Task: estimate the r²SCAN-D4//ωB97X-D3(BJ) result for the gas-phase dissociative ionization e⁻ + CoCl2(AsH3) → CoCl(AsH3)⁺ + Cl + 2 e⁻ (remark: not checked against measurements).
Answer: reaction threshold energy from thermochemistry at 0 K 11.30 eV

Q: What does PBE0-D3(BJ)//ωB97X-D3(BJ) give for the gas-phase dissociative ionization e⁻ + Ti(NH2)2(NMe2)2 → Ti(NH2)2(NMe2)⁺ + NMe2 + 2 e⁻ (remark: not checked against measurements)?
A: The reaction threshold energy from thermochemistry at 0 K is 9.14 eV.

Task: estimate the CCSD(T)//ωB97X-D3(BJ) result for the dissociation of an isolated ReO2(OH) molecule into ReO(OH) and O⁻ upon capture of a free electron (remark: not checked against measurements; some of this molecule's thresholds have a large triples correction).
Answer: reaction threshold energy from thermochemistry at 0 K 5.60 eV

Q: What does PBE0-D3(BJ)//ωB97X-D3(BJ) give for the SbBr2⁺ + F + 2e⁻ channel in electron ionization of gaseous SbFBr2 (remark: not checked against measurements)?
A: The reaction threshold energy from thermochemistry at 0 K is 12.49 eV.

Q: What does ωB97M-V//ωB97X-D3(BJ) give for the process TiCl2I(g) + e⁻ → TiClI(g) + Cl⁺(g) + 2e⁻ (remark: not checked against measurements)?
A: The reaction threshold energy from thermochemistry at 0 K is 17.28 eV.

Task: estimate the PBE0-D3(BJ)//ωB97X-D3(BJ) result for the gas-phase dissociative ionization e⁻ + As(OEt)3 → As(OEt)2 + OEt⁺ (rearranged) + 2 e⁻ (remark: not checked against measurements).
Answer: reaction threshold energy from thermochemistry at 0 K 9.50 eV

Task: estimate the CCSD(T)//ωB97X-D3(BJ) result for the dissociative (e,2e) reaction of gas-phase MoH2Cl leading to atomic H and rearranged MoHCl⁺ (remark: not checked against measurements).
Answer: reaction threshold energy from thermochemistry at 0 K 10.54 eV

Q: What does CCSD(T)//ωB97X-D3(BJ) give for the GaH⁺ + Br + 2e⁻ channel in electron ionization of gaseous GaHBr (remark: not checked against measurements)?
A: The reaction threshold energy from thermochemistry at 0 K is 10.77 eV.

Q: What does CCSD(T)//ωB97X-D3(BJ) give for the dissociative attachment of a free electron to ScOBr (gas phase, products ScBr⁻ and O) (remark: not checked against measurements; some of this molecule's thresholds have a large triples correction)?
A: The reaction threshold energy from thermochemistry at 0 K is 5.94 eV.

Q: What does ωB97M-V//ωB97X-D3(BJ) give for the gas-phase dissociative ionization e⁻ + CH3CHF2 → CH3CHF⁺ + F + 2 e⁻ (parent molecule: 1,1-difluoroethane)?
A: The reaction threshold energy from thermochemistry at 0 K is 12.95 eV.

Task: estimate the CCSD(T)//ωB97X-D3(BJ) result for the gas-phase dissociative ionization e⁻ + RhCl(CO)2 → RhCl(CO) + CO⁺ + 2 e⁻ (remark: not checked against measurements; a ground state's spin is unsure).
Answer: reaction threshold energy from thermochemistry at 0 K 15.94 eV

Task: estimate the ωB97M-V//ωB97X-D3(BJ) result for the gas-phase dissociative ionization e⁻ + AlMeI → AlI⁺ + CH3 + 2 e⁻ (remark: not checked against measurements).
Answer: reaction threshold energy from thermochemistry at 0 K 10.17 eV

Task: estimate the B2GP-PLYP-D3(BJ)//ωB97X-D3(BJ) result for the process TaHCl(g) + e⁻ → TaH(g) + Cl⁺(g) + 2e⁻ (remark: not checked against measurements; includes a large, rough spin-orbit shift; a ground state's spin is unsure).
Answer: reaction threshold energy from thermochemistry at 0 K 17.70 eV

Q: What does r²SCAN-D4//ωB97X-D3(BJ) give for the gas-phase ion-pair formation e⁻ + SiMe2(OSiMe3) → SiMe(OSiMe3)⁺ + CH3⁻ + e⁻ (remark: not checked against measurements)?
A: The reaction threshold energy from thermochemistry at 0 K is 9.81 eV.

Q: What does PBE0-D3(BJ)//ωB97X-D3(BJ) give for the gas-phase dissociative electron attachment e⁻ + GeH3(CF3) → GeH3⁻ + CF3 (remark: not checked against measurements)?
A: The reaction threshold energy from thermochemistry at 0 K is 1.53 eV.

Task: estimate the PBE0-D3(BJ)//ωB97X-D3(BJ) result for the gas-phase dipolar dissociation e⁻ + ZrCl4(NH3) → ZrCl4⁻ + NH3⁺ + e⁻ (remark: not checked against measurements).
Answer: reaction threshold energy from thermochemistry at 0 K 9.36 eV

Q: What does B2GP-PLYP-D3(BJ)//ωB97X-D3(BJ) give for gas-phase dissociative attachment (e + FeF(CO)2 → CO + FeF(CO)⁻) (remark: not checked against measurements; a ground state's spin is unsure; spin-contaminated)?
A: The reaction threshold energy from thermochemistry at 0 K is -0.46 eV.

Task: estimate the B2GP-PLYP-D3(BJ)//ωB97X-D3(BJ) result for the gas-phase dissociative ionization e⁻ + LuMe3 → LuMe2 + CH3⁺ + 2 e⁻ (remark: not checked against measurements).
Answer: reaction threshold energy from thermochemistry at 0 K 12.51 eV

Q: What does r²SCAN-D4//ωB97X-D3(BJ) give for dissociative electron attachment to gas-phase Y(NH2)3 forming NH2⁻ and Y(NH2)2 (remark: not checked against measurements)?
A: The reaction threshold energy from thermochemistry at 0 K is 3.46 eV.

Q: What does CCSD(T)//ωB97X-D3(BJ) give for the dissociation of an isolated CHFI2 molecule into CHFI and I⁻ upon capture of a free electron (remark: not checked against measurements)?
A: The reaction threshold energy from thermochemistry at 0 K is -0.88 eV.

Q: What does B2GP-PLYP-D3(BJ)//ωB97X-D3(BJ) give for the GaF⁺ + F + 2e⁻ channel in electron ionization of gaseous GaF2 (remark: not checked against measurements)?
A: The reaction threshold energy from thermochemistry at 0 K is 13.44 eV.

Q: What does r²SCAN-D4//ωB97X-D3(BJ) give for the gas-phase ion-pair formation e⁻ + SiH2Me → SiH2⁻ + CH3⁺ + e⁻ (remark: not checked against measurements)?
A: The reaction threshold energy from thermochemistry at 0 K is 11.70 eV.

Q: What does r²SCAN-D4//ωB97X-D3(BJ) give for the process SiCl3(SH)(g) + e⁻ → SiCl2(SH)(g) + Cl⁺(g) + 2e⁻ (remark: not checked against measurements)?
A: The reaction threshold energy from thermochemistry at 0 K is 17.51 eV.

Q: What does CCSD(T)//ωB97X-D3(BJ) give for the gas-phase dissociative ionization e⁻ + GaMe2(NH3) → GaMe2⁺ + NH3 + 2 e⁻ (remark: not checked against measurements)?
A: The reaction threshold energy from thermochemistry at 0 K is 6.54 eV.